Calculated properties

Q: What does r2SCAN meta-GGA give for the Y2Co15Ga2 (12-32) surface in R-3m, no. 166?
A: The surface energy is 2.05 J/m2.

Q: What does r2SCAN meta-GGA give for the Zr8Sn4CN3 (10-12) surface in P-3m1, no. 164 (remark: perhaps lowered by a distortion)?
A: The surface energy is 1.49 J/m2.

Q: What does r2SCAN meta-GGA give for the (10-11) surface of Ti2ZnN in P63/mmc?
A: The surface energy is 2.00 J/m2.

Task: estimate the r2SCAN+rVV10 result for the Cu3Nb2O8 (1 1 2) surface in P-1, no. 2.
Answer: surface energy 1.01 J/m2

Task: estimate the r2SCAN meta-GGA result for the Fe5SiB2 (2 1 1) surface in I4/mcm, no. 140.
Answer: surface energy 2.46 J/m2

Task: estimate the r2SCAN meta-GGA result for the LaMgCu2 (10-13) surface in P63/mmc, no. 194 (remark: perhaps lowered by a distortion).
Answer: surface energy 1.01 J/m2

Q: What does r2SCAN meta-GGA give for the (110) surface of Cd2SiO4 in Fddd?
A: The surface energy is 0.88 J/m2.

Task: estimate the r2SCAN+rVV10 result for the BiAsTe3 (1 0 0) surface in P21/m, no. 11.
Answer: surface energy 0.30 J/m2

Q: What does r2SCAN meta-GGA give for the MgIn2GeN4 (2 1 0) surface in Pc, no. 7?
A: The surface energy is 1.64 J/m2.

Q: What does r2SCAN meta-GGA give for the (10-1) surface of Ca2CrNbO6 in P21/c?
A: The surface energy is 1.52 J/m2.

Task: estimate the r2SCAN meta-GGA result for the Ca4In2N (1 1 2) surface in I41/amd, no. 141.
Answer: surface energy 0.86 J/m2

Task: estimate the r2SCAN meta-GGA result for the Hf2Ga2Al (1 5 1) surface in Fdd2, no. 43.
Answer: surface energy 1.80 J/m2

Task: estimate the r2SCAN+rVV10 result for the LaNiSb2 (1 0 3) surface in P4/nmm, no. 129 (NM calculation).
Answer: surface energy 0.97 J/m2

Task: estimate the r2SCAN meta-GGA result for the SnTaNbO6 (3 1 -1) surface in Cc, no. 9.
Answer: surface energy 0.82 J/m2

Task: estimate the r2SCAN meta-GGA result for the (10-14) surface of Ti2Co3Sn in P-3m1.
Answer: surface energy 2.10 J/m2

Q: What does r2SCAN meta-GGA give for the Sc3IrSi3 (2 0 1) surface in Pnma, no. 62?
A: The surface energy is 1.68 J/m2.

Task: estimate the r2SCAN meta-GGA result for the MoPt3Si4 (2 1 0) surface in Pnma, no. 62.
Answer: surface energy 1.86 J/m2

Q: What does r2SCAN meta-GGA give for a (0 0 1)-oriented surface of InO (indium monoxide) in Pbca, no. 61?
A: The surface energy is 0.88 J/m2.

Q: What does r2SCAN meta-GGA give for the SrCu7P8N16 (1 0 2) surface in I-4, no. 82?
A: The surface energy is 0.47 J/m2.

Q: What does r2SCAN meta-GGA give for the (210) surface of Ta2NbB2 in P4/mbm?
A: The surface energy is 3.45 J/m2.

Task: estimate the r2SCAN meta-GGA result for the Fe8Ni (1 1 1) surface in C2/m, no. 12.
Answer: surface energy 2.66 J/m2

Task: estimate the r2SCAN meta-GGA result for the Sr3Ga2As4 (1 0 0) surface in C2/c, no. 15.
Answer: surface energy 0.60 J/m2

Task: estimate the r2SCAN+U result for the AgMnF4 (0 1 1) surface in P21/c, no. 14.
Answer: surface energy 0.50 J/m2

Q: What does DFT (PBEsol) give for the CrSi2-type tantalum digermanide (11-21) surface?
A: The surface energy is 1.64 J/m2.

Task: estimate the r2SCAN+rVV10 result for the ordered Sn0.9375Si0.0625H4 (1 -1 0) surface in P1, no. 1.
Answer: surface energy 0.09 J/m2

Q: What does r2SCAN meta-GGA give for the (001) surface of LaAuZnP2 in Cm?
A: The surface energy is 0.56 J/m2.

Task: estimate the r2SCAN+rVV10 result for the Rb2Zn3F8 (0 2 1) surface in C2/m, no. 12 (remark: perhaps lowered by a distortion).
Answer: surface energy 0.42 J/m2

Q: What does r2SCAN meta-GGA give for the BaGe7N10 (0 1 0) surface in Pc, no. 7?
A: The surface energy is 1.68 J/m2.

Task: estimate the r2SCAN meta-GGA result for the (211) surface of PaOs in Pm-3m.
Answer: surface energy 1.07 J/m2

Task: estimate the r2SCAN meta-GGA result for the Si2(CN2)N2 (1 1 1) surface in Aea2, no. 41 (remark: may be polar).
Answer: surface energy 1.71 J/m2

Task: estimate the RPBE result for the CuGeAsTe (10-14) surface in R3m, no. 160.
Answer: surface energy 0.28 J/m2

Task: estimate the r2SCAN meta-GGA result for the Zn3P2S8 (0 1 0) surface in C2, no. 5.
Answer: surface energy 0.20 J/m2